DFT results

Calculations on bis(tert-butylimido)bis(dimethylamido)molybdenum adsorbed on a full inhibitor layer of trimethoxy(propyl)silane (bound by Si(nPr)(OMe)3 → SiC5H13O2* + CH2O* + ½ H2; 2.0 per nm²), less one molecule per cell, on bare W(110) (1.48 nm² cell) with r2SCAN+rVV10 (remark: the reference layer relaxed to a lower form) yield a shortest nitrogen–tungsten distance, from the molecule to the surface of 2.03 Å, an elevation of the precursor's Mo above the highest non-hydrogen atom of the undisturbed layer of -2.6 Å and a Bader net charge of the adsorbate of -0.82 e.